compound, system, theory, remark, quadrupole coupling C_Q of ¹⁷O [MHz]
amorphous InGaZnO4 (cooled at 270 K/ps), "O atom (bonded to 2 In and 2 Zn; 3.73 Å from the defect) at an O vacancy holding one H (charge -1; as H on metal; the missing O was bonded to 1 In, 1 Ga and 2 Zn; nearest metals Zn at 1.8 Å, In at 2.0 Å, Ga at 2.2 Å, Zn at 2.3 Å and In at 3.4 Å)", LAK on r²SCAN geometries, "such values missed their lab check; a learned potential made the glass; it may ionize in a larger cell; metals trap two of the electrons, and in HSE06 such forms are almost never as stable as charge +1; includes a lasting rearrangement of the glass; the sign means little, as η is near 1", 2.58